Formula; Space group; Method; Average distance from Ge to its 3 nearest neighbors [angstrom]; Average distance from Si to its 3 nearest neighbors [angstrom]
Li4La4Si5Ge; Cm; DFT-PBEsol; 2.487; 2.537
ordered BaSi1.25Ge0.75; C2; DFT-PBEsol; 2.562; 2.522